HSE06 hybrid DFT run on FeI2 (iron diiodide), sheet (remark: doubtful: this k-mesh is coarse for a metal) finished: work function = 5.07 eV